DFT results

Compound	Case	Method	Remark	Result
a Ga vacancy near the interface of amorphous Al2O3 on amorphous InGaZnO4	2.2 Å into the amorphous InGaZnO4 from interface 1	TASK	one site in one model; includes a wider rearrangement of the stack; the same calculation in HSE06 missed its lab check	defect level (+1/0) above EV of a-InGaZnO4 1.25 eV
interstitial O near the interface of amorphous SiO2 on amorphous InGaZnO4	1.8 Å into the amorphous InGaZnO4 from interface 1, bonded to 1 In + 1 Si + 1 Zn at charge +2, bonded to 1 In + 1 Si + 1 Zn at charge -2	TASK	one site in one model; the defect moves or rebonds away from this site; not converged with the cell's size; the same calculation in HSE06 missed its lab check	defect level (+1/0) above EV of a-InGaZnO4 0.58 eV
defect complex V_O + 2 H near the heterointerface of an amorphous HfO2 film on amorphous InGaZnO4	at a depth of 2.0 Å in amorphous InGaZnO4 from interface 2	HISS	one site in one model; the glass itself may hold the carrier; the passivant doesn't stay bonded at the defect; the same calculation in HSE06 missed its lab check	defect level (+4/+2) above EV of a-InGaZnO4 3.41 eV